Computed values

r²SCAN run on oxygen interstitial (O_i) in amorphous Ga2O3, peroxo species when q = 0, r(O–Ga) = 1.97, 1.98 Å and, for the partner atom, r(O′–Ga) = 1.94, 1.95 Å (remark: a learned potential made the glass; not checked against measurements, and a related check on crystals missed; a single hole may be bound too weakly; one site in one model) finished: effective correlation energy U = -0.17 eV
TASK run on interstitial H atom close to the interface of amorphous HfO2 with single-layer WSe2, 0.4 Å into the monolayer WSe2 from interface 1, bonded to 1 O at charge +1, bonded to 1 Hf at charge -1 (remark: one site in one model; its depth differs with its charge; the same calculation in HSE06 missed its lab check) finished: effective correlation energy U (charge 0) = -3.04 eV
DD-PBE0 run on interstitial O in amorphous In-Zn oxide (In:Zn = 1:2), at a site where it rests at charge 0 as a peroxide ion, with O bonded to Zn at 2.04 Å, Zn at 2.05 Å, Zn at 2.11 Å, and O bonded to Zn at 2.01 Å, Zn at 2.02 Å (remark: a learned potential made the glass; not checked against measurements, and a related check on crystals missed; a single hole may be bound too weakly; one site in one model) finished: effective correlation energy U = -0.79 eV
HISS run on interstitial O near the interface of amorphous SiO2 on amorphous InGaZnO4, 1.1 Å into the amorphous InGaZnO4 from interface 2, bonded to 3 In at charge +2, bonded to 1 Ga + 2 Zn at charge -2 (remark: one site in one model; the defect moves or rebonds away from this site; not converged with the cell's size; the same calculation in HSE06 missed its lab check) finished: effective correlation energy U (charge +1) = 0.58 eV, effective correlation energy U (charge -1) = -0.37 eV
HSE06 run on N_O defect in melt-quenched amorphous InGaZnO4 (quench rate: 270 K/ps), site mean (remark: a learned potential made the glass; not checked against measurements, and a related check on crystals missed; a single hole may be bound too weakly) finished: effective correlation energy U = -0.14 eV
DD-PBE0 run on N on O's site in amorphous In-Ga oxide (In:Ga = 1:5), at an O site originally bonded to Ga at 1.87 Å, Ga at 1.94 Å, In at 2.16 Å (remark: a learned potential made the glass; not checked against measurements, and a related check on crystals missed; a single hole may be bound too weakly; one site in one model; includes a lasting rearrangement of the glass) finished: effective correlation energy U = -0.39 eV
TASK run on O vacancy in the vicinity of the a-InGaZn4O7/a-Al2O3 interface, 4-coordinated site (all Zn) in amorphous InGaZn4O7, 2.2 Å away from interface 1 (remark: one site in one model; a lower structure may be missing; the same calculation in HSE06 missed its lab check) finished: effective correlation energy U (charge +1) = -0.60 eV
HSE06 run on a Si dangling bond (backed by two O and one Si) near the interface of SiO2 on Si(110), 1.4 Å into the amorphous SiO2 from interface 1 (remark: one site in one model; this method missed its lab check) finished: effective correlation energy U (charge 0) = 0.92 eV
HISS run on O vacancy in the vicinity of the a-InGa3Zn2O8/a-Al2O3 interface, d = 5.0 Å from interface 1 into a-InGa3Zn2O8, first shell 2 Ga / 2 Zn (remark: one site in one model; includes a wider rearrangement of the stack; not converged with the cell's size; a lower structure may be missing; the same calculation in HSE06 missed its lab check) finished: effective correlation energy U (charge +1) = -1.04 eV
DD-PBE0 run on N_O in amorphous In-Ga-Zn-O (In:Ga:Zn = 1:3:2), where the removed O had bonds to Ga (1.79 Å), Zn (1.94 and 2.10 Å) and In (2.41 Å) (remark: a learned potential made the glass; not checked against measurements, and a related check on crystals missed; a single hole may be bound too weakly; one site in one model; includes a lasting rearrangement of the glass) finished: effective correlation energy U = -0.18 eV
HISS run on a Ga vacancy near the interface of Al2O3 on GaN(0001), 4.2 Å into the GaN from interface 2, the N face, (000-1), of GaN against Al2O3, at a site bonded to 4 N (remark: one site in one model; a broken-symmetry spin state; the same calculation in HSE06 missed its lab check) finished: effective correlation energy U (charge 0) = 0.54 eV
HISS run on one C atom replacing Si in the vicinity of the SiO2/4H-SiC(1-100) interface, 1.1 Å into the 4H-SiC from interface 1, at a site bonded to 3 C + 1 O (remark: one site in one model; includes a wider rearrangement of the stack; its rebonding leaves an atom further out short of a bond; the same calculation in HSE06 missed its lab check) finished: effective correlation energy U (charge +1) = -0.21 eV
r²SCAN run on O interstitial near the amorphous Al2O3/amorphous InGaZnO4 interface, site in a-InGaZnO4 at 1.5 Å from interface no. 1, bound to 1 O in the +2 state and to 1 Al plus 1 Ga in the -2 state (remark: one site in one model; includes a wider rearrangement of the stack; the defect moves or rebonds away from this site; not converged with the cell's size; its depth differs with its charge; the same calculation in HSE06 missed its lab check) finished: effective correlation energy U (charge -1) = -2.20 eV
HSE06 run on amorphous indium zinc oxide (1:5 In:Zn) with one O replaced by N, on the site of a host O formerly bound to Zn (1.93 Å), Zn (1.99 Å), Zn (2.04 Å) and Zn (2.07 Å) (remark: a learned potential made the glass; not checked against measurements, and a related check on crystals missed; a single hole may be bound too weakly; one site in one model) finished: effective correlation energy U = -0.43 eV
r²SCAN run on nitrogen vacancy near the Si4O5N2/Si(001) interface, 3-coordinated site (all Si) in amorphous Si4O5N2, 3.4 Å away from interface 1 (remark: one site in one model; the defect moves or rebonds away from this site; includes a wider rearrangement of the stack; the same calculation in HSE06 missed its lab check) finished: effective correlation energy U (charge 0) = 0.10 eV
HISS run on an N dangling bond (backed by two Si) near the interface of SiO2 on Si3N4 (model 2), 5.1 Å into the amorphous Si3N4 from interface 1 (remark: one site in one model; the same calculation in HSE06 missed its lab check) finished: effective correlation energy U (charge 0) = 1.01 eV
r²SCAN run on molecular O2 at an interstitial site in a-In-Zn-O (In:Zn atomic ratio 5:1), mean over sites beside voids (remark: a learned potential made the glass; not checked against measurements, and a related check on crystals missed) finished: effective correlation energy U = 0.31 eV
r²SCAN run on interstitial O in amorphous In-Zn oxide (In:Zn = 1:3), at a site where it rests at charge 0 as a peroxide ion, with O bonded to Zn at 1.95 Å, In at 2.21 Å, and O bonded to Zn at 1.95 Å, Zn at 2.06 Å (remark: a learned potential made the glass; not checked against measurements, and a related check on crystals missed; a single hole may be bound too weakly; one site in one model; includes a lasting rearrangement of the glass) finished: effective correlation energy U = -0.81 eV
HSE06 run on N on O's site in amorphous In-Ga-Zn oxide (In:Ga:Zn = 5:1:6), at an O site originally bonded to Ga at 1.84 Å, In at 2.06 Å, In at 2.16 Å (remark: a learned potential made the glass; not checked against measurements, and a related check on crystals missed; a single hole may be bound too weakly; one site in one model) finished: effective correlation energy U = 0.42 eV
HSE06 run on As on Ga's site near the interface of Al2O3 on As-terminated In0.5Ga0.5As(001), 8.4 Å into the In0.5Ga0.5As from interface 2, the lower As-terminated (001) face of In0.5Ga0.5As against Al2O3, at a site bonded to 4 As (remark: one site in one model; this method missed its lab check) finished: effective correlation energy U (charge +1) = 0.27 eV
TASK run on vacant N site near the interface of SiO2 on both polar faces of GaN, depth 5.9 Å in GaN, interface 2 = N-polar (000-1) GaN meeting SiO2, 4 Ga nearest neighbours (remark: one site in one model; not converged with the cell's size; an unsure charge correction; the same calculation in HSE06 missed its lab check) finished: effective correlation energy U (charge +2) = -0.44 eV
r²SCAN run on H interstitial near the amorphous HfO2/amorphous SiO2 interface, amorphous HfO2 layer, 5.5 Å away from interface 2, bonded to 1 oxygen when the charge is +2 and to 3 hafnium when it is -1 (remark: one site in one model; the H stays a proton, with its electrons on the stack's own atoms; a charge may be bound only by the small cell; the same calculation in HSE06 missed its lab check) finished: effective correlation energy U (charge +1) = 5.89 eV
r²SCAN run on H interstitial at the SiO2/Si0.75Ge0.25(001) interface (Si0.75Ge0.25 strained to Si), 8.3 Å into Si0.75Ge0.25 from interface 1, bonded to 1 Ge + 1 Si at charge +1 and to 1 Si at charge -1 (remark: one site in one model; the same calculation in HSE06 missed its lab check) finished: effective correlation energy U (charge 0) = -0.41 eV
TASK run on vacant N site near the interface of Si3N4 on both polar faces of GaN, N-face (000-1) GaN/a-Si3N4 interface 2, site 1.4 Å into the Si3N4, bonded to 3 Si (remark: one site in one model; not converged with the cell's size; the same calculation in HSE06 missed its lab check) finished: effective correlation energy U (charge 0) = -1.20 eV
r²SCAN run on peroxide O-O dimer (self-trapped holes, defect charge +2) in amorphous Ga-Zn-O (2:1 Ga:Zn), on atoms within a few Å of an O site at the VBM, initial O–Zn bond lengths 1.81, 1.84 and 1.91 Å (remark: a learned potential made the glass; not checked against measurements, and a related check on crystals missed; a single hole may be bound too weakly; one site in one model; the holes would rather be in the valence band) finished: effective correlation energy U = 0.36 eV
r²SCAN run on peroxide O-O dimer (self-trapped holes, defect charge +2) in amorphous In-Ga-O (3:1 In:Ga), within a few Å of an O site at E_V, initially d(O–Ga) = 1.82 Å and d(O–In) = 2.06, 2.10 Å (remark: a learned potential made the glass; not checked against measurements, and a related check on crystals missed; a single hole may be bound too weakly; one site in one model; includes a lasting rearrangement of the glass) finished: effective correlation energy U = -0.45 eV
HSE06 run on amorphous gallium zinc oxide (5:1 Ga:Zn) with one O replaced by N, O site originally coordinated by two Ga at 1.81 and 1.84 Å and one Zn at 2.08 Å (remark: a learned potential made the glass; not checked against measurements, and a related check on crystals missed; a single hole may be bound too weakly; one site in one model) finished: effective correlation energy U = 0.34 eV
HSE06 run on amorphous indium gallium oxide (1:2 In:Ga) with one O replaced by N, at the oxygen position bound to gallium at 1.93, 1.95 and 1.97 Å and to indium at 2.15 Å before defect formation (remark: a learned potential made the glass; not checked against measurements, and a related check on crystals missed; a single hole may be bound too weakly; one site in one model; may include the glass's own relaxation; includes a lasting rearrangement of the glass) finished: effective correlation energy U = 0.14 eV
r²SCAN run on nitrogen vacancy near the Si3N4/Si(111) interface, 3-coordinated site (all Si) in amorphous Si3N4, 2.9 Å away from interface 2 (remark: one site in one model; includes a wider rearrangement of the stack; the same calculation in HSE06 missed its lab check) finished: effective correlation energy U (charge 0) = -2.16 eV
HISS run on an S vacancy near the interface of amorphous SiO2 on monolayer MoS2, 1.5 Å into the monolayer MoS2 from interface 2, at a site bonded to 3 Mo (remark: one site in one model; the defect moves or rebonds away from this site; includes a wider rearrangement of the stack; not converged with the cell's size; the same calculation in HSE06 missed its lab check) finished: effective correlation energy U (charge +1) = 0.68 eV
HISS run on an interstitial O2 molecule in amorphous In-Ga-Zn oxide (In:Ga:Zn = 3:1:1), at a site beside a void where it rests at charge 0 as a triplet O2 molecule, with O bonded to no metal, and O bonded to no metal (remark: a learned potential made the glass; not checked against measurements, and a related check on crystals missed; one site in one model) finished: effective correlation energy U = 0.69 eV
HSE06 (relaxed in HSE06) run on amorphous indium gallium oxide (1:1 In:Ga) with one O replaced by N, at the position of a host O atom formerly bound to Ga (1.85 Å), Ga (1.88 Å) and Ga (2.04 Å) (remark: a learned potential made the glass; not checked against measurements, and a related check on crystals missed; one site in one model) finished: effective correlation energy U = -0.63 eV